First-principles data

Crystal; Symmetry; Functional; V/N [Å³ per atom]
orthorhombic IrPtAl2; Cmmm; DFT (r2SCAN); 14
SrAlVO5; C2/c; DFT (r2SCAN); 12
orthorhombic EuOsRhB2; F222; DFT (r2SCAN); 15
monoclinic PtZnGa; Cm; DFT (r2SCAN); 17
monoclinic Cs2CeHg2S5; P2/c; r2SCAN+rVV10; 30
LaVN3; P1; DFT (r2SCAN); 13
tetragonal MgFeIr2; P4/mmm; DFT (r2SCAN); 14
Zr3Pd2Cu; P4/mmm; DFT (r2SCAN); 18
trigonal Ti6Sn2O; P-3m1; DFT (r2SCAN); 16
Cr2SiO6; Pnnm; r2SCAN+U; 9
monoclinic Sc5Tc2O12; C2/m; DFT (r2SCAN); 11
hexagonal Ca2IrGa3; P63/mmc; DFT (r2SCAN); 19